Calculated properties

* NaLiCo3S4 (P3m1, #156): r²SCAN+rVV10 mean atomic volume 17.6 Å3/atom